Simulation summary

At the r2SCAN level, Co2Ir2Ni in Cm shows a magnetic moment of 1.1 μB/atom. At the mBEEF level, Mn2Ge in I4/mmm shows a magnetic moment of 1.6 μB/atom.